First-principles data

According to N12, CsNaCdO2 (C2/m) has an ε∞ (isotropic average) of 3.927 and a directionally averaged long-wavelength refractive index of 1.982.
At the DFT-PBEsol level, hexagonal NaIrTe2 (P63/mmc) (remark: doubtful) shows an ε∞ (isotropic average) of 16.25 and a directionally averaged long-wavelength refractive index of 4.031.
According to DFT-r2SCAN, monoclinic Mg4BiSbN6 (Cm) has an ε∞ (isotropic average) of 5.764 and a directionally averaged long-wavelength refractive index of 2.401.
According to DFT-PBEsol, RbRhSe2 (R-3m) (remark: doubtful) has an ε∞ (isotropic average) of 12.82, a mean κ_lat (T = 300 K) of 4.632 W m⁻¹ K⁻¹, a κL (⊥ c, 300 K) of 5.810 W m⁻¹ K⁻¹, a lattice thermal conductivity in the c direction at 300 K of 2.277 W m⁻¹ K⁻¹, an orientation-averaged phonon thermal conductivity at 300 K for isotopically pure material of 4.690 W m⁻¹ K⁻¹ and a directionally averaged long-wavelength refractive index of 3.580.
At the DFT-PBEsol level, rock-salt PbTe (Fm-3m) (+2.4% uniaxial strain along [111]) (remark: doubtful) shows an ε∞ (isotropic average) of 29.98 and a directionally averaged long-wavelength refractive index of 5.476. In experiments on PbTe (Fm-3m), the electronic permittivity is 34.3 (8e+18 carriers per cm³, 300 K, p-type, infrared reflectivity). In experiments on unstrained PbTe (Fm-3m), the refractive index is 5.64 (infrared).
According to DFT-r2SCAN, Cs2RbMg3H9 (R-3m) has an ε∞ (isotropic average) of 3.292, a directionally averaged long-wavelength refractive index of 1.814 and a birefringence Δn (ne − no) of 0.009.
At the DFT-r2SCAN level, rhombohedral Ca3Zn3Bi2SbH3 (R3) shows an ε∞ (isotropic average) of 11.88 and a directionally averaged long-wavelength refractive index of 3.447.
According to DFT-r2SCAN, monoclinic HfZrSn2O8 (C2) has an ε∞ (isotropic average) of 4.617 and a directionally averaged long-wavelength refractive index of 2.149.
According to HLE16, K2SnBrI3 (Immm) (remark: doubtful) has an ε∞ (isotropic average) of 4.049 and a directionally averaged long-wavelength refractive index of 2.012.
According to DFT-PBEsol, rhombohedral MgCd3Te4 (R3m) (remark: doubtful) has an ε∞ (isotropic average) of 7.933 and a directionally averaged long-wavelength refractive index of 2.817.
According to DFT-PBEsol, rhombohedral Ba2NF (R-3m) (+0.8% (0001) biaxial strain) (remark: doubtful) has an ε∞ (isotropic average) of 5.369 and a directionally averaged long-wavelength refractive index of 2.317.
According to DFT-PBEsol, monoclinic CdInGaSe2Te2 (C2) (ε_[001] = +1.2%, uniaxial) (remark: doubtful) has an ε∞ (isotropic average) of 9.009 and a directionally averaged long-wavelength refractive index of 3.001.
According to AM05, 2H β-CuCNS (+5.4% shear, axes [0001] and [1-100]) has an ε∞ (isotropic average) of 4.785 and a directionally averaged long-wavelength refractive index of 2.188.
At the DFT (LDA) level, 2H-silicon carbide (under biaxial strain of +2.4% in the (11-20) plane, other dimensions fixed) shows an ε∞ (isotropic average) of 7.210 and a directionally averaged long-wavelength refractive index of 2.685. As measured, unstrained SiC (2H, P63mc) has an electronic permittivity of 6.51 (in the basal plane) and a refractive index of 2.6686 (at 500 nm).
At the DFT-PBEsol level, tetragonal Cu2CdTiS4 (I-42m) (ε_[100] = -1%, uniaxial) (remark: doubtful) shows an ε∞ (isotropic average) of 11.19 and a directionally averaged long-wavelength refractive index of 3.345.
According to DFT-PBEsol, CaGa2SiN4 (I-42m) has an ε∞ (isotropic average) of 5.852, a directionally averaged long-wavelength refractive index of 2.419 and a birefringence Δn (ne − no) of -0.045.
According to DFT-PBEsol, tetragonal MgInAlS4 (I-4) has an ε∞ (isotropic average) of 5.051, a directionally averaged long-wavelength refractive index of 2.247 and a birefringence Δn (ne − no) of 0.030.
According to SG4, Na3AgBr3I (Pm-3m) has an ε∞ (isotropic average) of 3.872, a directionally averaged long-wavelength refractive index of 1.968 and a birefringence Δn (ne − no) of 0.000.
At the AK13 level, tetragonal Be2ZnHgS4 (P-42m) (+1% (001) biaxial strain) shows an ε∞ (isotropic average) of 5.287, a directionally averaged long-wavelength refractive index of 2.299 and a birefringence Δn (ne − no) of 0.044.
According to PBEsol+D3(BJ), rhombohedral InAl4P3As2 (R3m) has an ε∞ (isotropic average) of 9.329, a directionally averaged long-wavelength refractive index of 3.054 and a birefringence Δn (ne − no) of 0.015.
At the DFT-PBEsol level, monoclinic Cs2RbTlPd2S4 (Cm) (+3.38% shear, axes [001] and [010]) (remark: doubtful) shows an ε∞ (isotropic average) of 7.460 and a directionally averaged long-wavelength refractive index of 2.731.
According to DFT-PBEsol, trigonal Li2BaSrSb2 (P-3m1) (remark: doubtful) has an ε∞ (isotropic average) of 10.74 and a directionally averaged long-wavelength refractive index of 3.277.
According to DFT-PBEsol, Ba4PoTe3 (Pm-3m) has an ε∞ (isotropic average) of 6.460, a directionally averaged long-wavelength refractive index of 2.542 and a birefringence Δn (ne − no) of 0.000.
At the EV93 level, Ca5B3O9F (Cm) (at 8 GPa) shows an ε∞ (isotropic average) of 2.890 and a directionally averaged long-wavelength refractive index of 1.700.
At the DFT-r2SCAN level, La4S2TeSeH4 (C2/m) shows an ε∞ (isotropic average) of 7.321 and a directionally averaged long-wavelength refractive index of 2.706.
At the r2SCAN+D3(BJ)-ATM level, tetragonal SrTaNO2 (P4mm) shows an ε∞ (isotropic average) of 5.224 and a directionally averaged long-wavelength refractive index of 2.286.
According to HLE16, tetragonal Au2ZnSiSe4 (I-4) (remark: doubtful) has an ε∞ (isotropic average) of 7.481 and a directionally averaged long-wavelength refractive index of 2.735.
According to LDA+U, trigonal SrGeV2O8 (P-3) has an ε∞ (isotropic average) of 3.948, a directionally averaged long-wavelength refractive index of 1.987 and a birefringence Δn (ne − no) of -0.064.
According to DFT-PBEsol, AlPTeSe3 (P1) (remark: doubtful) has an ε∞ (isotropic average) of 8.797 and a directionally averaged long-wavelength refractive index of 2.966.
According to DFT-PBEsol, Rh2O3(II)-type indium oxide (ε_[010] = -0.75%, uniaxial) (remark: doubtful) has an ε∞ (isotropic average) of 5.410 and a directionally averaged long-wavelength refractive index of 2.326. In the lab, unstrained In2O3 (Ia-3) shows an electronic permittivity of 3.95 and a refractive index of 1.95 (at 1250 nm).
At the r2SCAN+D3(BJ)-ATM level, orthorhombic Al4NP2As (Pmm2) (ε_[001] = -0.5%, uniaxial) (remark: doubtful) shows an ε∞ (isotropic average) of 7.708 and a directionally averaged long-wavelength refractive index of 2.776.
According to DFT-r2SCAN, orthorhombic Cs4Na2Li2Te3Se (Fmm2) has an ε∞ (isotropic average) of 4.018 and a directionally averaged long-wavelength refractive index of 2.004.